Computed values

Cs2Cu2Cd2Se3S (space group Cm, monoclinic), uniaxially strained by +2.25% along [100] by LMBJ -> electron band mass 0.41 m_0
PdNi5 (space group P-62m, hexagonal) by EAM (force field) -> lowest zone-center optical phonon frequency (negative if imaginary) 120.3 cm-1
Ga2Al6P6BiSb (space group Cm), at 1 GPa by DFT (LDA) (remark: doubtful: the average over energy may be far from the value at the Fermi level itself, and can even change the other way) -> D(E) averaged from about 0.4 eV below to about 0.4 eV above E_F 0.112 states/eV per atom
WFeRu6 (space group P4/mmm, tetragonal) by DFT (PBEsol) (remark: not the ground state) -> ρ_calc 13.13 g cm⁻³, nearest-neighbor distance averaged over all atoms 2.615 Å, unit-cell parameter a 5.333 Å, lattice constant c 3.763 Å, ⟨d⟩ from the Ru site to its 12 NNs 2.665 Å
Ba2In2P2O (space group I4/mmm, tetragonal) by BLYP -> D(E) averaged from about 0.2 eV below to about 0.2 eV above E_F 0.515 states/eV per atom
Ni3PdRu4Bi8 (space group P-3m1, trigonal) by PET-OMat-S (machine-learned potential) -> ΔH_f 0.16 eV/atom
3R-indium(II) selenide, biaxially strained by -1.2% in the (10-10) plane by GW (G0W0 from r2SCAN) -> calculated band gap E_g 1.38 eV; vs measured: unstrained InSe (γ, R3m): band gap 1.25 eV (single crystal, 298 K, PL peak energy, exfoliated multilayer flake about 20 nm thick, photoluminescence)
CsZnCdBO3Cl2 (space group R3, rhombohedral) by hybrid DFT (HSE06) -> calculated band gap E_g 4.78 eV
Y2ScInAs4 (space group I-4m2) by GAM -> D(E) averaged from about 0.2 eV below to about 0.2 eV above E_F 0.196 states/eV per atom
CuZrP2 (space group P4/nmm, tetragonal) by mBEEF -> D(E) averaged from about 0.2 eV below to about 0.2 eV above E_F 0.307 states/eV per atom
Mo3WTe2S2Se4 (space group Pm, monoclinic) by N12-SX -> calculated min. direct gap 0.794 eV
Cu2HgSiSe4 (space group I-42m) by DFT (r2SCAN) (remark: doubtful: the gap is so narrow that the bands may be inverted) -> hole effective mass (harmonic mean over directions) 0.164 m_0
Sc4Ag4Te7Se (space group R3m, rhombohedral) by PET-OMAD-S (machine-learned potential) -> elastic constant C11 84.25 GPa, elastic constant C12 33.48 GPa, elastic constant C13 42.01 GPa, elastic constant C33 90.41 GPa, elastic constant C44 -25.45 GPa
Gd2BiO2 (space group I4/mmm), +1.5% shear strain between [001] and [100] by DFT (PBEsol) -> D(E) averaged from about 0.2 eV below to about 0.2 eV above E_F 0.140 states/eV per atom, spin polarization near E_F -10.68 %, maximum local spin moment 6.830 μB, E(ε) − E(0) 0.367 meV per atom, σ_shear 0.388 GPa
XeC2O4F2 (space group C2/m, monoclinic), biaxially strained by -4.5% in the (100) plane by HSE06+D3(BJ) -> electron band mass 2.26 m_0
IrCo2PdGa4 (space group C2/m), C2/m order by DFT (PBEsol) -> D(E) averaged from about 0.4 eV below to about 0.4 eV above E_F 0.550 states/eV per atom, spin polarization near E_F 2.41 %, maximum local spin moment 0.583 μB, energy relative to the R-3m ordering 0.270 meV per atom
Nb8Cr (space group I4/mmm) by PET-OMat-S (machine-learned potential) -> elastic constant C11 235.2 GPa, elastic constant C12 143.3 GPa, elastic constant C13 144.6 GPa, elastic constant C33 239.6 GPa, elastic constant C44 -2.94 GPa
TaNb3As2N2 (space group Cm, monoclinic) by DFT (r2SCAN) -> mean atomic volume 14.1 Å3/atom
LaTaN2O (space group P3221) by DFT (PBEsol) -> k at 193 nm 1.470
LiYO2 (space group P4/nmm, tetragonal), same cell size and shape as LiBiO2 by r2SCAN+D3(BJ) -> E_onset (α = 10 μm⁻¹) 5.390 eV, R(589 nm) 10.31 %, optical constant n at 589 nm 1.946, k at 589 nm 0.002, optical constant n at 193 nm 2.258, k at 193 nm 0.588
Ti3S4Te2 (space group P-3m1, trigonal) by hybrid DFT (HSE06) -> calculated band gap E_g 0.00 eV
NiAs-type MgS (space group P63/mmc) by evGW@r2SCAN -> calculated min. direct gap 5.880 eV
VSeS (space group R-3m, rhombohedral) by DFT (LDA) -> D(E) averaged from about 0.2 eV below to about 0.2 eV above E_F 0.815 states/eV per atom
SnPtS2Te2 (space group Imm2, orthorhombic), uniaxially strained by -1% along [010] by WC -> D(E) averaged from about 0.4 eV below to about 0.4 eV above E_F 0.239 states/eV per atom
Sr2PtO2F2 (space group I4/mmm) by SevenNet-l3i5 (machine-learned potential) -> bulk modulus B 94 GPa
Sn3Ge6Si5 (space group R3m, rhombohedral) by PET-MAD-S 1.6 (machine-learned potential) -> elastic constant C44 31.62 GPa, Poisson's ratio (Voigt–Reuss–Hill average) 0.267, calculated Vickers hardness (empirical relation) 5.331 GPa, polycrystalline longitudinal sound velocity 4.935 km s⁻¹, polycrystalline transverse sound velocity 2.784 km s⁻¹, θ_D from the mean sound velocity 318.4 K
BClBrI (space group P21/m) by r2SCAN+D3(BJ) -> ΔH_f -0.75 eV/atom
BaCoO2 (space group Cmme, orthorhombic), biaxially strained by +0.75% in the (010) plane by hybrid DFT (HSE06) -> maximum local spin moment 2.611 μB
Ca2CoOsO6 (space group I4/m, tetragonal) by BEEF-vdW -> mean atomic volume 11.8 Å3/atom
ScPd6Te (space group P4/mmm) by PET-OMat-S (machine-learned potential) -> mean atomic volume 16.6 Å3/atom
Al2GeS (space group I-42d, tetragonal) by hybrid DFT (HSE06) -> electron band mass 0.32 m_0
Ta2NbIr3Ga3 (space group Amm2, orthorhombic), Amm2 ordered phase, 0% dissimilar pairs by DFT (r2SCAN) -> calculated band gap E_g 0.00 eV